| Compound | Space group | System | Method | Heat-carrier mean free path (median) [nm] | Median group velocity vg of the heat carriers [km/s] | Median lifetime of the phonons responsible for heat conduction [ps] |
|---|---|---|---|---|---|---|
| Mo3 S4 | R-3 | at 300 kelvin | DFT-r2SCAN | 47 | 2.6 | 16 |
| Co1 La1 O4 Sr1 | Cmcm | at 300 kelvin | r²SCAN+U | 20 | 3.4 | 6.2 |
| Ca7 Cu1 O12 Pt2 | C2 | at 600 kelvin | DFT-r2SCAN | 9.6 | 3.1 | 2.4 |
| Ag1 Na3 O2 | Ibam | at 300 kelvin | DFT-r2SCAN | 26 | 2.5 | 10 |
| Ge1 Se6 Si2 | C2/c | at 300 kelvin | r²SCAN+rVV10 | 31 | 1.8 | 16 |
| La2 S3 | Pnma | at 300 kelvin | r²SCAN+rVV10 | 21 | 2.4 | 8.9 |
| O6 Sr1 Ta2 | C2/m | at 600 kelvin | DFT-r2SCAN | 15 | 2.5 | 5.6 |
| Ca3 O6 W1 | R-3 | at 300 kelvin | DFT-r2SCAN | 57 | 3.0 | 18 |
| Fe2 In1 O6 Sn1 | P1 | at 600 kelvin | r²SCAN+U | 27 | 3.2 | 6.4 |
| 1T-ZrSe2 | P-3m1 | at 600 kelvin | r²SCAN+rVV10 | 25 | 2.7 | 8.1 |
| Nd1 S3 Yb1 | Cmcm | at 600 kelvin | DFT-r2SCAN | 7.5 | 2.0 | 3.7 |
| SeO2 | P212121 | at 300 K | r²SCAN+rVV10 | 11 | 2.3 | 4.6 |